Simulation summary

Mg2ScPt3 (P4/mmm)
functional: PBEsol
bulk modulus: 139 GPa

cubic Zn$_{2}$Si (Fm$\bar{3}$m)
functional: HSE06
remark: without LO-TO splitting
top optical phonon: 231 cm-1